Calculated properties

tetragonal Ca4 In5 Y1 [P4/mmm] by SevenNet-l3i5 (machine-learned potential) -> lowest optical-branch frequency at the BZ center (negative for an imaginary mode) 33.03 cm-1
hexagonal Ag1 Gd1 Mg1 [P-62m] by r2SCAN meta-GGA (remark: not the ground state; doubtful: it relaxed to a cell whose proportions differ from the given one's by over 8%) -> lowest optical-branch frequency at the BZ center (negative for an imaginary mode) 68.75 cm-1
tetragonal Nb5 Ta4 [I4/mmm] by GGA-PBEsol -> lowest optical-branch frequency at the BZ center (negative for an imaginary mode) 94.06 cm-1
orthorhombic C1 Mo1 N2 Nb3 [Immm] by PET-MAD-S 1.6 (machine-learned potential) -> lowest optical-branch frequency at the BZ center (negative for an imaginary mode) -56.66 cm-1
rhombohedral S1 Se2 Te1 Zn4 [R3m] by Stillinger-Weber (force field) -> lowest optical-branch frequency at the BZ center (negative for an imaginary mode) 55.60 cm-1
tetragonal Ge2 Pd7 Sc1 [I4/mmm] by SevenNet-l3i5 (machine-learned potential) -> lowest optical-branch frequency at the BZ center (negative for an imaginary mode) 66.13 cm-1
orthorhombic Ag2 As1 Au2 F1 [Fdd2] by GGA-PBEsol -> lowest optical-branch frequency at the BZ center (negative for an imaginary mode) 20.91 cm-1
trigonal Ir1 Mg1 O6 Sr1 [P312] by MACE-MPA-0 (machine-learned potential) -> lowest optical-branch frequency at the BZ center (negative for an imaginary mode) 97.94 cm-1
tetragonal Ga1 Ni2 V1 [P4/mmm] by GGA-PBEsol -> lowest optical-branch frequency at the BZ center (negative for an imaginary mode) 152.7 cm-1
tetragonal Al2 As2 In1 Sb1 [I-4m2] by GGA-PBEsol -> lowest optical-branch frequency at the BZ center (negative for an imaginary mode) 58.24 cm-1
Gd3CuO6 [P-1] by GGA-PBEsol -> lowest optical-branch frequency at the BZ center (negative for an imaginary mode) 69.63 cm-1
tetragonal Cr1 N2 Ti1 W2 [P4mm] by GGA-PBEsol -> lowest optical-branch frequency at the BZ center (negative for an imaginary mode) 115.2 cm-1
rhombohedral Ga2 Pt2 Sc1 Zn2 [R-3m] by PET-MAD-S 1.6 (machine-learned potential) -> lowest optical-branch frequency at the BZ center (negative for an imaginary mode) 69.76 cm-1
monoclinic O8 Ru3 Sr2 [C2/m] by MACE-MPA-0 (machine-learned potential) -> lowest optical-branch frequency at the BZ center (negative for an imaginary mode) 77.68 cm-1
tetragonal Co1 Ge2 Hf1 [P4/nmm] by PET-OMat-S (machine-learned potential) -> lowest optical-branch frequency at the BZ center (negative for an imaginary mode) 91.94 cm-1
monoclinic Cl1 Cs1 H1 O1 Rb1 [Cm] by GGA-PBEsol -> lowest optical-branch frequency at the BZ center (negative for an imaginary mode) 37.39 cm-1
tetragonal Al1 Ta5 W4 [P4/mmm] by EAM (force field) -> lowest optical-branch frequency at the BZ center (negative for an imaginary mode) 45.29 cm-1
trigonal Br6 Cs1 Mn1 Y1 [P312] by GGA-PBEsol -> lowest optical-branch frequency at the BZ center (negative for an imaginary mode) 30.27 cm-1
triclinic Ag3 Al4 Zn4 [P-1] by GGA-PBEsol -> lowest optical-branch frequency at the BZ center (negative for an imaginary mode) 62.73 cm-1
monoclinic Ag1 In1 Mg2 S4 [Cm] by GGA-PBEsol -> lowest optical-branch frequency at the BZ center (negative for an imaginary mode) 30.31 cm-1
orthorhombic Co1 P1 S1 [Pca21] by SevenNet-0 (machine-learned potential) -> lowest optical-branch frequency at the BZ center (negative for an imaginary mode) 133.1 cm-1
orthorhombic Ag1 Cu5 Ni2 [Pmm2] by EAM (force field) -> lowest optical-branch frequency at the BZ center (negative for an imaginary mode) 51.69 cm-1
tetragonal Na2 O4 P1 Tl1 [I-42m] by MACE-MPA-0 (machine-learned potential) -> lowest optical-branch frequency at the BZ center (negative for an imaginary mode) 32.68 cm-1
trigonal As1 O6 Sb1 Sr1 [P312] by GGA-PBEsol -> lowest optical-branch frequency at the BZ center (negative for an imaginary mode) 125.1 cm-1
tetragonal Fe2 Rh1 Zr3 [P4/mmm] by GGA-PBEsol -> lowest optical-branch frequency at the BZ center (negative for an imaginary mode) 69.65 cm-1
tetragonal P4 S1 Y5 [I4/m] by SevenNet-0 (machine-learned potential) -> lowest optical-branch frequency at the BZ center (negative for an imaginary mode) 104.6 cm-1
tetragonal Fe4 Mg1 Rh5 [P4/mmm] by GGA-PBEsol -> lowest optical-branch frequency at the BZ center (negative for an imaginary mode) 72.31 cm-1
rhombohedral Ag2 Cl6 Mn1 Pb1 [R-3] by GGA-PBEsol -> lowest optical-branch frequency at the BZ center (negative for an imaginary mode) 31.76 cm-1
SrMgSe2 [R-3m] by PET-MAD-S 1.6 (machine-learned potential) -> lowest optical-branch frequency at the BZ center (negative for an imaginary mode) 119.3 cm-1
CaMg5Se6 [C2/m] by PET-MAD-S 1.6 (machine-learned potential) -> lowest optical-branch frequency at the BZ center (negative for an imaginary mode) 96.19 cm-1
IrAuSn4 [P4/mmm] by GGA-PBEsol -> lowest optical-branch frequency at the BZ center (negative for an imaginary mode) 62.35 cm-1
Ba2PtSi [Amm2] by PET-OMat-S (machine-learned potential) -> lowest optical-branch frequency at the BZ center (negative for an imaginary mode) 33.15 cm-1